HSE gives an unsaturated bond on a Si atom bonded to three O atoms, close to the interface of SiO₂ on Si(110) (4.3 Å into the amorphous SiO2 from interface 2, total charge 0, reaction: Si-H + HF → Si-F + H2) (remark: one path at one site in one model; the reactants have a lower arrangement; not checked against measurements) a relative energy of the initial configuration (zero: neutral passivated defect alone + gaseous HF) of 0.20 eV.

r²SCAN predicts that a Si dangling bond (backed by two Si and one Ge) near the interface of SiO2 on Si0.5Ge0.5(001) strained to Si (0.8 Å into the Si0.5Ge0.5 from interface 2, total charge 0, reaction: Si-H + HF → Si-F + H2) (remark: one path at one site in one model; the reactants have a lower arrangement; not checked against measurements) has a relative energy of the initial configuration (zero: neutral passivated defect alone + gaseous HF) of -0.03 eV.